Calculated properties

crystal & space group & system & theory & remark & result \\
\hline
V2N & P-31m & Si on V's site & r2SCAN & not checked against measurements & Si impurity formation energy, referenced to bulk Si and bulk V 2.73 eV \\
Nb2N & P-31m & Ta on Nb's site, rich limits set by the pure elements or spontaneous vacancies, ignoring other compounds & optB86b-vdW on r2SCAN geometries & not checked against measurements & dissolution energy of Ta from bulk Ta (Nb-rich) 0.01 eV; dissolution energy of Ta from bulk Ta (N-rich) -1.57 eV \\
Hf atom dissolved interstitially in amorphous ZrB$_2$ & - & largest interstitial voids as initial sites, relaxed, arithmetic mean over sites & RPBE on r2SCAN geometries & not checked against measurements; a learned potential made the glass; the glass settled further at some sites & solution energy with bulk hafnium as the reference state 0.10 eV \\
orthorhombic TiSi$_2$ (titanium silicide) & Cmcm & Os dopant on a Si site, most favorable crystallographically distinct site & optB86b-vdW on r2SCAN geometries & not checked against measurements & Os impurity formation energy, referenced to bulk Os and bulk Si 0.62 eV \\